crystal; symmetry; functional; remark; Nb3Ga–Nb3Al mixing energy (Pm-3n endmembers as reference) [meV atom⁻¹]
Nb6AlGa; Pm-3; WC; doubtful: it includes the strain energy of another functional's geometry; -3.133